DFT results

According to MGGAC, the AlGaFe (100) surface [I4mm] (slab thickness = 12.1 Å) has an E_vac − E_F of 4.25 eV.

At the HSE06 level, the neutral Te_Se defect in Sn₄SeTe₃ [P2/c] (32 atoms per supercell, pure elements as reference) (remark: doubtful: it includes the strain energy of another functional's geometry) shows a formation enthalpy of 0.07 eV.

According to HSEsol, the Ba₂CN₂Br₂ (010) surface [C2/m] (slab thickness = 6.9 Å) has an EA of 1.37 eV.

According to r²SCAN, the neutral Hᵢ defect in Ag₄Mg₂Ba [I4/mmm] (28 atoms per supercell, pure elements as reference) has a formation enthalpy of 0.21 eV.

At the PBEsol+SOC level, the TiNiSi-type CoMnGe (001) surface (slab thickness = 3.5 Å) shows a density of states within about 0.2 eV of the Fermi energy of 1.001 states/eV per atom, a largest local spin magnetic moment μ_spin of 3.151 μ_B and a largest absolute orbital contribution to an atom's magnetic moment of 0.092 μ_B.

At the PBEsol level, the neutral Hᵢ defect in Ti₃NbHfC₅ [R3m] (40 atoms per supercell, pure elements as reference) shows a formation enthalpy of 0.68 eV.

At the rVV10 level, the (10-10) surface of PtCu2 [P-3m1] (9.2 Å film) shows a density of states within about 0.2 eV of the Fermi energy of 0.537 states/eV per atom.

According to HSE06, the Al_Zn defect in ZnCd₂MgTe₄ [Pm] (1 out of 4) (remark: doubtful) has a substitutional energy of 1.36 eV.

At the r²SCAN level, Nb2Te3 [C2/m] (remark: doubtful: it includes the strain energy of another functional's geometry) shows an E_form of -0.50 eV per atom.

According to PET-OMAD-S (machine-learned potential), the Tl_Ga defect in Ga₂In₉Mg [P4/mmm] (1 out of 4) has a substitutional energy of -0.02 eV.

According to rev-vdW-DF2, Al₂MgBaSi [Imm2] (remark: doubtful: it includes the strain energy of another functional's geometry) has an E_form of -0.31 eV per atom.

At the PBEsol level, Co₃Fe [P3̄m1] shows an E_form of 0.02 eV per atom.

At the HSE06 level, the neutral Mo_Pt defect in PtCrMo₂N [P4/mmm] (simulation box of 30 atoms) (remark: doubtful) shows a total spin moment per cell of 7.683 μ_B and a largest local spin magnetic moment μ_spin of 3.026 μ_B.

At the r²SCAN+D3(BJ) level, the Ca_In defect (site 1 of 2) in gamma-InSe [R3m] (1 out of 14) (remark: doubtful) shows a c of 25.29 Å.

At the r²SCAN level, Rh₈CaSr₃ [Cm] (remark: doubtful: the average over energy may be far from the value at the Fermi level itself, and can even change the other way) shows a density of states within about 0.4 eV of the Fermi energy of 1.024 states/eV per atom.

At the r²SCAN level, a (100)-oriented slab of Fr₄OCl₂ (film thickness ~14 Å, plane indexed on the ordered lattice) shows a calculated minimum direct band gap of 0.708 eV.

According to r²SCAN+D3(BJ), Sb₄As₂TeSe₃ [Cm] has a density of states within about 0.4 eV of the Fermi energy of 0.081 states/eV per atom and an energy of mixing ΔE_mix (reference states: Sb₂AsTe₂ and Sb₂AsSe₂, both in space group C2/m) of 12.15 meV/atom.

At the SevenNet-l3i5 (machine-learned potential) level, the neutral V_Zr defect in TiZrO₄ [I4₁md] (36 atoms per supercell, pure elements as reference) shows a formation enthalpy of 15.12 eV.

According to r²SCAN+D3(BJ), the (110) surface of RhZnSb [F-43m] (8.6 Å film) has a density of states within about 0.2 eV of the Fermi energy of 0.563 states/eV per atom.

At the r²SCAN level, UYO₄ [I4₁/amd] (remark: doubtful) shows a density of states within about 0.4 eV of the Fermi energy of 0.436 states/eV per atom and a spin polarisation near the Fermi level of 95.29 %.

At the PBEsol level, BeCu2I4 [I-42m] shows an elastic stiffness constant C13 of 23.64 GPa, an elastic stiffness constant C33 of 41.78 GPa, an elastic stiffness constant C44 of 22.13 GPa, a Poisson's ratio ν_H in the Hill approximation of 0.274, a speed of sound (longitudinal, polycrystalline) of 2.959 km/s and a transverse acoustic velocity v_T in polycrystalline form of 1.651 km/s.

At the PBEsol+U level, Cl substituting for S in Cu2GaAlS2Se2 [C2] (25% Cl) (remark: doubtful: the moment doesn't fit the electron count, so bands are partly filled on this k-mesh) shows a total spin moment per cell of 0.894 μ_B and a largest local spin magnetic moment μ_spin of 0.246 μ_B.

According to optB88-vdW, BeCu2SiTe4 [I-42m] has a calculated occupied-unoccupied gap of 0.095 eV.

At the HSE06 level, the neutral Oᵢ defect in cristobalite-type GeO₂ [P4₁2₁2] (simulation box of 24 atoms) shows a displacement d_max of the most displaced host atom of 0.603 Å.

At the r²SCAN+D3(BJ) level, a two-dimensional structure of VMoWSe₆ [Cm] (layer count 1) shows an EA of 5.18 eV.

According to BEEF-vdW, a neutral Te interstitial in TiTe [I41md] (36-atom cell) has a calculated occupied-unoccupied gap of 0.000 eV.

At the HSE06 level, the Ga₆CuPd₅ (010) surface [Cmmm] (slab thickness = 6.5 Å) (remark: doubtful) shows a density of states within about 0.2 eV of the Fermi energy of 0.331 states/eV per atom.

According to vdW-DF-cx, the tetragonal YLiF₄ (001) surface (slab thickness = 10.7 Å) has an EA of 1.43 eV.

According to r²SCAN+rVV10, the (110) surface of CsInBr3 [Fm-3m] (12.1 Å film) has a γ_surf of 0.19 J/m².

According to PBEsol, CuNiMg₂ [Fm3̄m] has a compression modulus of 87 GPa.

According to PBEsol, a vanadium-on-silver substitution in delafossite AlAgO₂ [R3̄m] (1 out of 7) (remark: doubtful: the moment doesn't fit the electron count, so bands are partly filled on this k-mesh) has a total spin moment per cell of 3.525 μ_B and a largest local spin magnetic moment μ_spin of 2.476 μ_B.

At the PBEsol level, a neutral As vacancy (site 4 of 4) in Ga2AlAs2Sb [Pm] (24-atom cell, from the pure elements) shows a formation enthalpy of 3.09 eV.